Q: What does PW6B95-D3(BJ)//ωB97X-D3(BJ) give for the formation of MoO(SiH₃)(OH)Br₂ from MoO₂Br₂ and SiH₄ via gas-phase addition (remark: not checked against measurements)?
A: The Δ‡H at 298 K (singlet PES, referenced to separated reactants) is 167.1 kJ mol⁻¹.

Q: What does ωB97X-D3(BJ) give for the gas-phase abstraction Al(CH3)2Cl + SiH3 → Al(CH3)2 + SiH3Cl?
A: The Δ_rS(298 K, 1 bar) is -4.5 J/(mol K) and the zero-point vibrational energy contribution to the heat of reaction is 6.2 kJ mol⁻¹.

Task: estimate the PBEsol on rescaled r2SCAN geometries result for a substrate-free layer, 1.07 nm thick, parallel to the (111) plane of nickel monoaluminide [No. 221] (13 atomic layers thick, Al-terminated top and bottom, top side covered with 7.1 ordered H adatoms per nm²) (remark: not checked against measurements).
Answer: surface binding energy per adsorbed H atom with respect to ½ H₂ (negative if favourable, not ZPE-corrected) -0.33 eV

Q: What does r2SCAN+rVV10 give for Ga(NMe2)3 adsorbed on bare β-Ga2O3(010) (coverage 0.73 per nm², reacted: split into GaC4H12N2 (on Ga and O) and C2H6N (on Ga), 1 Ga-N bond opened) (remark: not checked against measurements; counts from the monomer, though the vapour can be largely dimers; the surface is metastable, as it has a lower form; other products may be lower)?
A: The ΔE_ads, reactive, from the gas phase (exothermic < 0) is -5.16 eV.

Q: What does HSE06 on r2SCAN geometries give for an O atom (bonded to 1 In and 2 Ga; 3.68 Å from the defect) at interstitial H (charge +1; as a hydroxyl; nearest metals Ga at 2.6 Å, In at 2.6 Å, Zn at 2.6 Å, Zn at 2.9 Å and Ga at 3.2 Å) in a-InGaZnO₄ (remark: such values missed their lab check; a learned potential made the glass; includes a lasting rearrangement of the glass)?
A: The C_Q (e²qQ/h) of ¹⁷O is 5.56 MHz.

Q: What does GGA-PBEsol give for wurtzite-type GaN with zinc substituted on 12.5% and titanium on 12.5% of the cation sites (fully relaxed, single Ga₃₆Zn₆Ti₆N₄₈ SQS, single domain) (remark: not checked against measurements)?
A: The C11 is 307 GPa, the C12 is 132 GPa, the C13 is 106 GPa, the C33 is 314 GPa and the C44 is 78 GPa.

Q: What does HSE06 on r2SCAN geometries give for an O atom (bonded to 2 In and 1 Ga; 3.02 Å from the defect) at an O vacancy holding one H (charge +1; as H on metal; the missing O was bonded to 2 In and 2 Zn; nearest metals Zn at 1.8 Å, In at 2.1 Å, In at 2.5 Å, Zn at 2.6 Å and In at 3.1 Å) in a-InGaZnO (In:Ga:Zn = 3:1:2) (remark: such values missed their lab check; a learned potential made the glass)?
A: The C_Q (e²qQ/h) of ¹⁷O is 4.80 MHz.

Task: estimate the ωB97X-D3(BJ) result for gaseous Nb(OEt)5 (name: pentaethoxoniobium).
Answer: E_ZPE 9.652 eV

Q: What does r2SCAN with HSE06 band edges give for the argon interstitial (Arᵢ) in alpha-quartz silicon(IV) oxide [No. 154] (under the most favourable growth conditions for the dopant, Δμ_Ar = 0 eV relative to the elemental phase) (remark: a lower state may be missing; not checked against measurements)?
A: The defect formation energy of the 0 charge state for E_F at the valence band edge is 3.08 eV and the energy of defect formation with the Fermi level at the gap centre is 3.08 eV.

Task: estimate the transition-state theory on HSE06-D3(BJ)//r2SCAN+rVV10 result for dicarbonyl(methylcyclopentadienyl)(nitrosyl)molybdenum adsorbed on a full inhibitor layer of bis(dimethylamino)dimethylsilane (bound by SiMe2(NMe2)2 + H* → SiC4H12N* + C2H7N; 1.8 per nm²) on amorphous Al₂O₃ film surface with an areal OH density of 7.2/nm² (1.11 nm² surface unit cell, gas-phase pressure of 10 Pa) (remark: not checked against measurements; one patch of a glass that a learned potential made; the slab has a lower form; with estimated vibrations).
Answer: log10(θ) at adsorption-desorption equilibrium for the intact molecule, 250 °C, reactions ignored -8.4

Task: estimate the ωB97X-D3(BJ) result for gaseous Mo(CO)3(PMe3) (name: tricarbonyl(trimethylphosphine)molybdenum).
Answer: widest C–Mo–P angle 177 deg

Q: What does HSE06 on r2SCAN+rVV10 geometries give for Sn-substituted perovskite SrTiO₃ (6 Sn on Ti sites per 8 formula units) (one quasi-random structure, cell and atomic positions fully optimized) (remark: not checked against measurements)?
A: The energy measured from the phase-separated perovskites 0.25 SrTiO₃ + 0.75 SrSnO₃ is 29.4 meV per formula unit.

Task: estimate the r2SCAN+rVV10 result for a Si atom (bonded to H and 3 N) of intact adsorbed SiH(NMe2)3 on bare (100)-oriented silicon surface with asymmetric dimers in a primitive (2×2) pattern (adsorbed at a surface density of 0.85 × 10¹⁴ per cm²) (remark: at best metastable, as a reacted form is lower).
Answer: Si–H bond length 1.46 Å, minimum Si–N bond length 1.70 Å, longest Si–N bond length 1.84 Å and vertical distance above the highest heavy atom of the adsorbate-free surface 2.1 Å

Task: estimate the PBEsol ΔSCF on r2SCAN+rVV10 geometries result for a Zr atom (bonded to 4 Cl, and to 2 O of the surface) of intact adsorbed ZrCl4 on hydroxylated monoclinic HfO₂(-111) surface (2.3 terminal OH/nm², 2.3 bridging OH/nm²) (adsorbed at a surface density of 0.76 × 10¹⁴ per cm²) (remark: not checked against measurements; at best metastable, as a reacted form is lower; a bond of the surface opens; less sure for a transition metal in a compound).
Answer: Zr 3d5/2 BE shift from Zr with 4 bonded Cl neighbors in ZrCl₄ vapor -2.00 eV

Task: estimate the r²SCAN result for O-deficient orthorhombic Pca2_1 ZrO₂ with uncompensated vacancies on 3.12% of the O sites (polarization flipped uniformly in a stress-free Zr₃₂O₆₂ cell, Pbcm route with oxygen moving to the other side of the cation planes) (remark: not checked against measurements).
Answer: polarization switching barrier 125.4 meV per formula unit, ΔE between final and initial polarization states, E_final − E_initial, with dopants kept on their original sites 2.0 meV per formula unit and P_s = ΔP/2 along the c axis 65.9 μC cm⁻²

Q: What does optB88-vdW//rev-vdW-DF2 give for the dissociation of adsorbed H₂O into adsorbed OH and H on Si/Ti-terminated C54 TiSi₂(131) (a < b < c setting) (remark: not checked against measurements)?
A: The Δ_rE for separately adsorbed species is -0.69 eV.